First-principles data

r²SCAN gives AlLaGeSe<sub>4</sub> (Ama2, orthorhombic) a heat of formation of -1.25 eV atom⁻¹.
r2SCAN+rVV10 predicts that SnBa<sub>2</sub>CsS<sub>4</sub>Cl (I4/mcm, tetragonal) has a heat of formation of -1.86 eV atom⁻¹.
r2SCAN+rVV10 predicts that PbAs<sub>2</sub>Te<sub>4</sub> (R-3m, rhombohedral) has a heat of formation of -0.10 eV atom⁻¹.
r²SCAN predicts that Al<sub>3</sub>Cd<sub>2</sub>O<sub>6</sub> (I-43m, cubic) has a heat of formation of -2.53 eV atom⁻¹.
r2SCAN+D4 predicts that AcGeTe<sub>4</sub> (Pmn2<sub>1</sub>, orthorhombic) has a volume of 32.5 A^3/atom.
r2SCAN with independent particles and HSE06's gap, at long wavelengths gives AgLiGe<sub>2</sub>Te<sub>3</sub> (Cm, monoclinic) (gap: HSE06, wavelength: 589, thickness: 500) a n(0) (IPA) of 4.19 and a zero-frequency birefringence at the independent-particle level of 0.713.
HSE06 with spin-orbit coupling predicts that SnAg<sub>2</sub>BaS<sub>4</sub> (I222, orthorhombic) has a CBM spin splitting (HSE06) of 0.000 meV, a HSE06+SOC band gap of 1.39 eV, a VBM spin splitting (HSE06) of 0.000 meV, a Rashba spin-orbit coupling parameter at the bottom of the conduction band in HSE06 of 0.01 eV Å, a VBM Rashba splitting coefficient calculated with HSE06 of 0.04 eV Å and an offset of the smallest direct gap above the band gap from the HSE06 hybrid functional with spin-orbit interaction of 0.55 eV. Experimentally, it has a band gap of 1.88 eV (orthorhombic, single crystal).
r²SCAN gives Rb<sub>3</sub>Nb<sub>3</sub>O<sub>12</sub>B<sub>2</sub> (P31m, trigonal) (remark: with a line 91% as strong at 321 cm⁻¹) a frequency of the most intense Raman mode in the 120–400 cm⁻¹ range of 216 cm^-1.
GGA-PBEsol gives Sc3Be4B4 (I4/mmm) (remark: the magnetic order is undecided) a magnetization M of 0.03 Bohr magnetons per atom.
r²SCAN gives Co2BeAl (Fm-3m) a resistivity ρ at 300 K of 3.5 μΩ·cm.
r2SCAN+rVV10 predicts that Bi<sub>4</sub>Pt<sub>4</sub>Li<sub>5</sub> (P-43m, cubic) has a heat of formation of -0.47 eV atom⁻¹.
Boltzmann equation in PET-MAD, on a structure that the potential relaxed and DFT didn't predicts that Mo<sub>3</sub>Zn<sub>2</sub>Li<sub>2</sub>N<sub>6</sub> (P6<sub>3</sub>/mmc, hexagonal) (temperature: 300) has an average κ<sub>L</sub> at 300 K (MLIP, BTE) of 23.56 W/(m K), an isotopically pure mean κ<sub>L</sub> at 300 K (MLIP, BTE) of 28.57 W/(m K), a MLIP-BTE average phonon linewidth normalized by frequency at 300 K of 0.6 %, a relative weight of the Wigner coherence term in κ<sub>lat</sub> at 300 K (BTE with an ML interatomic potential) of 1 %, a four-phonon scattering rate normalized to the total rate for heat-carrying phonons at 300 K (BTE with MLP force constants) of 7 % and a thermal-conductivity-weighted median phonon mean free path at 300 K from the BTE with a machine-learning interatomic potential of 28.4 nm.
PBEsol, Reuss's bound at 300 K predicts that InHgSbTe (Pmm2, orthorhombic) has a PBEsol-calculated K<sub>Reuss</sub> at 300 K of 39.3 GPa.
at 0 K, r2SCAN gives IrBaCsH<sub>6</sub> (P6<sub>3</sub>mc, hexagonal) a maximum r<sub>ij</sub>^S of 4.14 pm/V, a largest n³r at constant strain of 28.6 pm/V and a best-direction ratio of clamped n³r to the dielectric constant along the field of 3.12 pm/V.
r²SCAN gives Ag4CoScO4 (P2/m) an a* minus b* in the CIE L*a*b* colour space of 3.
HSE06+D3 gives indium selenide bromide (R3m, rhombohedral) a magnetization M of 0.00 Bohr magnetons per atom.